Simulation summary

InGaAs2O8 (P-1) | r2SCAN meta-GGA | conduction-band effective mass: 0.25 m0
Ga3Al5Sb8 (R3m) | r2SCAN meta-GGA | conduction-band effective mass: 0.07 m0
KLiS (#129) | GLLB-SC | conduction-band effective mass: 0.41 m0
BaCaCdSb2 (#36) | mBEEF | conduction-band effective mass: 0.30 m0
Li4BaSb2 (#166) | r2SCAN meta-GGA | conduction-band effective mass: 0.41 m0
Cu2CdHfSe2Te2 (#42) | r2SCAN meta-GGA | conduction-band effective mass: 0.61 m0
RbAuSe2O8 (P-1) | r2SCAN+D4 (remark: doubtful) | conduction-band effective mass: 3.48 m0
Cu2SiS3 (Imm2) | HISS | conduction-band effective mass: 0.45 m0
Al2Si2SO5 (#8) | AM05 (remark: doubtful) | conduction-band effective mass: 1.18 m0
Cs2RbPF6 (#225) | DFT-LDA | conduction-band effective mass: 1.02 m0
BaGeTeO6 (#188) | r2SCAN+D3(BJ)-ATM | conduction-band effective mass: 0.50 m0
Hf3Pt2SSe9 (P3m1) | vdW-DF2 | conduction-band effective mass: 0.57 m0
ordered Sc0.25Ga0.25Al0.5N (#65) | mBEEF | conduction-band effective mass: 0.58 m0
SnGeHgO2Cl2 (#8) | GGA-PBEsol | conduction-band effective mass: 0.53 m0
RbSnH (#11) | GGA-PBEsol | conduction-band effective mass: 0.14 m0
ordered ZrSe0.75S1.25 (#8) | rVV10 | conduction-band effective mass: 0.50 m0
ordered K0.5Rb1.5PdH2 (#38) | DFT-LDA | conduction-band effective mass: 0.31 m0
TiSn2S3Se3 (#156) | rSCAN | conduction-band effective mass: 0.78 m0
ZnInGaS3Te (#1) | SOGGA | conduction-band effective mass: 0.17 m0
Tl2SCl4IBr (I4mm) | r2SCAN meta-GGA | conduction-band effective mass: 0.45 m0
ordered CaCd0.5Zn0.5Se2 (#160) | DFT-LDA | conduction-band effective mass: 0.14 m0
ordered In0.25Ga0.25Al0.5Sb (#25) | GGA-PBEsol | conduction-band effective mass: 0.12 m0
CsNa2InCl6 (R3) | HISS | conduction-band effective mass: 0.68 m0
ordered Cs0.5Rb0.5VN2 (#216) | SCAN | conduction-band effective mass: 0.25 m0
ordered Mg0.75Zn0.25Se0.75Te0.25 (#8) | GGA-PBEsol | conduction-band effective mass: 0.16 m0
Ba2LuO3Br (#129) | GAM | conduction-band effective mass: 0.69 m0
AlAsSnSe (P3m1) | GGA-PBEsol | conduction-band effective mass: 0.13 m0
ordered Cd0.25Zn0.75S0.5Se0.5 (#38) | OFR2 | conduction-band effective mass: 0.13 m0
Rb2LaYO4 (#10) | GGA-PBEsol | conduction-band effective mass: 0.63 m0
CsNa2P (R3m) | HSE06 hybrid DFT | conduction-band effective mass: 0.16 m0
As4SeS3Br4 (Cm) | SCAN | conduction-band effective mass: 0.46 m0
RbMg4PAs2 (#123) | r2SCAN meta-GGA (remark: doubtful) | conduction-band effective mass: 0.38 m0